Simulation summary

harmonic transition-state theory on optB88-vdW//rev-vdW-DF2 predicts that the reaction Al(CH3CH(CH2)CH3)3* + Ni(tmeda)Cl2* → Al(CH3CH(CH2)CH3)3Cl* + Ni(tmeda)Cl* on Al-terminated NiAl(100) (tmeda: tetramethylethylenediamine) (remark: the same calculation in rev-vdW-DF2 missed its lab check on barriers; only an estimate, as no saddle converged) has a log10 of the forward rate constant in s⁻¹ (200 °C, per site at unit coverages) of 0.2, a log10 of the forward rate constant in s⁻¹ (300 °C, per site at unit coverages) of 2.7, a log10 of the forward rate constant in s⁻¹ (400 °C, per site at unit coverages) of 4.5 and a log10 of the backward rate constant in s⁻¹ (300 °C, per site at unit coverages) of 2.7. harmonic transition-state theory on rev-vdW-DF2 gives the reaction CH3CHC* → CH2CHC* + H* on Rh(100) (remark: this method missed its lab check on barriers) a log10 of the forward rate constant in s⁻¹ (200 °C) of 8.1, a log10 of the forward rate constant in s⁻¹ (300 °C) of 8.9, a log10 of the forward rate constant in s⁻¹ (400 °C) of 9.5 and a log10 of the backward rate constant in s⁻¹ (300 °C, per site at unit coverages) of 7.6. harmonic transition-state theory on rev-vdW-DF2 predicts that the reaction MoCp2Cl2* + H* → MoCp2Cl* + HCl* on Mo(110) precovered with 11.4 H per nm² (1.75 nm² cell) (remark: this method missed its lab check on clean surfaces' barriers; an adsorbed state may be short-lived; a lower path, on which other bonds change too, may exist; only an estimate, as no saddle converged; may be too fast, as any rise to the separated fragments isn't counted) has a log10 of the forward rate constant in s⁻¹ (200 °C, per site at unit coverages) of -20.1, a log10 of the forward rate constant in s⁻¹ (300 °C, per site at unit coverages) of -14.3 and a log10 of the forward rate constant in s⁻¹ (400 °C, per site at unit coverages) of -10.2. harmonic transition-state theory on rev-vdW-DF2 predicts that the reaction cyclo[CCH2CHCHCHCHCH2CH]* → cyclo[CCCH2CHCHCHCHCH2]* + H* on Al/Cu-terminated θ-CuAl2(101) (remark: this method missed its lab check on barriers; the surface itself rearranges) has a log10 of the forward rate constant in s⁻¹ (200 °C) of 0.9, a log10 of the forward rate constant in s⁻¹ (300 °C) of 3.4 and a log10 of the forward rate constant in s⁻¹ (400 °C) of 5.1. harmonic transition-state theory on rev-vdW-DF2 predicts that the reaction CCH2CHCC* + O* → CCHCHCC* + OH* on Ir(100) (remark: this method missed its lab check on barriers) has a log10 of the forward rate constant in s⁻¹ (200 °C, per site at unit coverages) of 0.6, a log10 of the forward rate constant in s⁻¹ (300 °C, per site at unit coverages) of 2.8, a log10 of the forward rate constant in s⁻¹ (400 °C, per site at unit coverages) of 4.4 and a log10 of the backward rate constant in s⁻¹ (300 °C, per site at unit coverages) of 1.1. harmonic transition-state theory on optB88-vdW//rev-vdW-DF2 predicts that the reaction Ru(C2H5)Cp(CO)2* → RuCp(CO)2* + C2H5* on Ru(10-15) precovered with 11.8 H per nm² (simulation cell of 1.69 nm² in the surface plane) (remark: the same calculation in rev-vdW-DF2 missed its lab check on clean surfaces' barriers; may be too fast, as any rise to the separated fragments isn't counted) has a log10 of the forward rate constant in s⁻¹ (200 °C) of 7.4, a log10 of the forward rate constant in s⁻¹ (300 °C) of 8.3, a log10 of the forward rate constant in s⁻¹ (400 °C) of 8.9 and a log10 of the reaction probability per collision from the gas (300 °C, if the layer doesn't block it) of 0.0.